{"compound": "Ru4Zn2SnGe", "space_group": "P4/mmm", "system": "Pb substituting for Sn, 1 in 4", "method": "PET-OMat-S (machine-learned potential)", "ΔE_sub [eV]": 1.5}